Q: What does r2SCAN+rVV10 give for an isolated Fe adatom on Ru(0001) (remark: this method missed its lab check on barriers)?
A: The lowest hopping diffusion barrier is 0.248 eV.